First-principles data

formula & space group & case & functional & remark & result \\
\hline
YSc$_{3}$S$_{6}$ & P2$_{1}$/m & - & r2SCAN & - & mean on site force constant (Y) 122 N/m; mean on site force constant (Sc) 129 N/m; mean on site force constant (S) 118 N/m \\
Zn$_{3}$V$_{2}$O$_{8}$ & C2/c & - & r2SCAN & - & band edge's slope at 300 K (valence edge at a fixed lattice) 0.38 meV/K; band edge's zero point shift (valence edge at a fixed lattice) 243 meV; band edge's shift at 300 K (valence edge at a fixed lattice) 311 meV \\
Mg$_{2}$FeNbO$_{6}$ & R3 & - & r2SCAN+U and HSE06 & - & electronic permittivity 4.44; ionic permittivity 16.4; refractive index 2.11; birefringence 0.056; reflectance below the gap 0.127; electronic polarisability 13.5 Å³ per formula unit \\
Rb$_{2}$LiDyBr$_{6}$ & Fm$\bar{3}$m & - & r2SCAN+rVV10 & 4f levels left out & energy above hull 11 meV/atom; density 4.27 g/cm³ \\
Ba$_{4}$SnF$_{10}$ & I4/m & electrons in the conduction band & r2SCAN + spin-orbit coupling & - & Seebeck coefficient at 900 K (doping 1e+18 per cm³) -743 μV/K; Seebeck coefficient at 900 K (doping 1e+19 per cm³) -544 μV/K; Seebeck coefficient at 900 K (doping 1e+20 per cm³) -346 μV/K; Seebeck coefficient at 900 K (doping 1e+21 per cm³) -146 μV/K \\
Zn2GaO2N & Cmc21 & - & r2SCAN & - & largest Pockels coefficient 1.18 pm/V; largest n3r 12.2 pm/V; largest n3r over the permittivity along the field 1.15 pm/V \\
angelellite (Fe$_{4}$O$_{3}$(AsO$_{4}$)$_{2}$) & - & evaluated at temperature T = 600 K & r2SCAN+U & - & median free path (heat carriers) 20 nm; median speed (heat carriers) 3.5 km/s; median lifetime (heat carriers) 5.1 ps \\
gasparite-(Ce) (CeAsO$_{4}$) & - & - & r2SCAN+U & - & rms displacement along one axis at 298 K (Ce) 0.078 Å; rms displacement along one axis at 298 K (As) 0.069 Å; rms displacement along one axis at 298 K (O) 0.101 Å \\
V$_{5}$O$_{9}$ & P1 & - & r2SCAN+U & - & nearest neighbours (V–O) 1.71 Å \\
Ca$_{2}$TiSn$_{2}$O$_{8}$ & C2/m & - & r2SCAN & - & highest polar longitudinal frequency 689 cm-1 \\
Ba$_{2}$FeScO$_{5}$ & P2$_{1}$/m & evaluated at temperature T = 600 K & r2SCAN+U & - & median free path (heat carriers) 7.8 nm; median speed (heat carriers) 2.7 km/s; median lifetime (heat carriers) 2.7 ps \\
K2Ni3S4 & Fddd & holes & r2SCAN + spin-orbit coupling & The undoped crystal's own electrons and holes change the coefficient by 10 μV/K or more up to 10¹⁸ per cm³ at 600 K and up to 10¹⁹ at 900 K, and the second set's often at heavier doping and lower temperature too. Those values, of which some even have their sign reversed, hang on the gap, and on giving electrons and holes the same relaxation time. r2SCAN usually makes a gap too narrow. HSE06 gives these bands a gap of 2.20 eV & Seebeck coefficient at 600 K (doping 1e+18 per cm³) 726 μV/K; Seebeck coefficient at 600 K (doping 1e+19 per cm³) 550 μV/K; Seebeck coefficient at 600 K (doping 1e+20 per cm³) 352 μV/K; Seebeck coefficient at 600 K (doping 1e+21 per cm³) 153 μV/K \\
2H-WS$_{2}$ & P6$_{3}$/mmc & - & r2SCAN+rVV10 and r2SCAN & - & mean longitudinal polar phonon 46 meV \\
Ga$_{2}$Te$_{2}$S & Imm2 & - & r2SCAN and r2SCAN+rVV10 & - & largest Pockels coefficient 6.28 pm/V; largest n3r 138 pm/V; largest n3r over the permittivity along the field 11.7 pm/V \\
Pb$_{4}$ZrTi$_{3}$O$_{12}$ & I4mm & - & r2SCAN & - & isochoric specific heat at 298 K 0.323 J/(g K) \\
wurtzite GaSb & - & holes & r2SCAN + spin-orbit coupling & The undoped crystal's own electrons and holes change the coefficient by 10 μV/K or more up to 10¹⁹ per cm³ at 600 K and up to 10¹⁹ at 900 K, and the second set's often at heavier doping and lower temperature too. Those values, of which some even have their sign reversed, hang on the gap, and on giving electrons and holes the same relaxation time. r2SCAN usually makes a gap too narrow. HSE06 gives these bands a gap of 0.50 eV & highest power factor over relaxation time (300 K) 2.8 ×10¹⁰ W/(m K² s); highest power factor over relaxation time (600 K) 9.1 ×10¹⁰ W/(m K² s); highest power factor over relaxation time (900 K) 17 ×10¹⁰ W/(m K² s) \\